DFT results

KAgPo (P4/nmm); r²SCAN+rVV10; enthalpy of formation: -0.58 eV per atom
LiAg3TiSe4 (P-43m); r²SCAN+rVV10; enthalpy of formation: -0.68 eV per atom
La6SiBi2Te3 (C2/m); r²SCAN+rVV10; enthalpy of formation: -1.53 eV per atom
Ni4Pt7 (P-1); r2SCAN; enthalpy of formation: -0.09 eV per atom
Cs4PaO5 (P-1); r2SCAN; enthalpy of formation: -2.26 eV per atom
cubic BaSnO3; r2SCAN; enthalpy of formation: -2.46 eV per atom
Ta12Sn3Bi (Pmmm); r2SCAN; enthalpy of formation: -0.02 eV per atom
C19H25NO8 (P1); r²SCAN+rVV10; enthalpy of formation: -0.38 eV per atom
CsLi6IrO6 (R-3m); r2SCAN; enthalpy of formation: -1.72 eV per atom
CsNaRu2O8 (C2/m); r2SCAN; enthalpy of formation: -1.18 eV per atom
Ba(VO)2(AsO4)2 (Cc); r²SCAN+U; enthalpy of formation: -2.20 eV per atom
Tl2BeI4 (P21); r²SCAN+rVV10; enthalpy of formation: -0.70 eV per atom
YMg2In (F-43m); r2SCAN; enthalpy of formation: -0.28 eV per atom
C16H16Cl2N4O6 (P-1); r²SCAN+rVV10; enthalpy of formation: -0.38 eV per atom
Ra2EuB6O12 (R-3); r2SCAN; enthalpy of formation: -2.87 eV per atom
BaIn2Sb2 (P63/mmc); r²SCAN+rVV10; enthalpy of formation: -0.66 eV per atom
CaCr3(P2O7)2 (P21/c); r²SCAN+U; enthalpy of formation: -2.50 eV per atom
Sm3FeGaS7 (P63); r2SCAN; enthalpy of formation: -1.77 eV per atom
MnV2S6 (C2/m); r²SCAN+rVV10; enthalpy of formation: -0.95 eV per atom
SmPd2As2 (I4/mmm); r2SCAN; enthalpy of formation: -0.91 eV per atom
Cs3SrIn3I8 (R-3m); r²SCAN+rVV10; enthalpy of formation: -1.26 eV per atom
Sr2MgIn2 (C2/m); r2SCAN; enthalpy of formation: -0.46 eV per atom
Sc6AgAl3 (P21/m); r2SCAN; enthalpy of formation: -0.34 eV per atom
SrMg2Zn9 (R-3m); r2SCAN; enthalpy of formation: -0.20 eV per atom